Simulation summary

Ca3LaNP2 (space group Immm) | hybrid DFT (HSE06) | calculated minimum direct energy gap 1.527 eV
CrCsO6S (space group P312) | PET-OMat-S (machine-learned potential) (remark: without LO-TO splitting) | highest phonon wavenumber at q = 0 (without LO–TO splitting) 735 cm⁻¹
NiRuSc2 (space group Fm-3m) | hybrid DFT (HSE06) | calculated band gap Eg 0.00 eV
C7H5Br2NO2 (space group P-1), external pressure of 1 GPa | HSE06+D3(BJ) (remark: doubtful) | effective mass of electrons 4.60 m_0